Formula, System, Theory, Shortest In-W bond length between adsorbate and surface [Å]
"InCl3/W(110), clean surface", "coverage 0.88 per nm², reacted: split into In (on W) and 3 × Cl (on W), 3 In-Cl bonds opened", rev-vdW-DF2, 2.85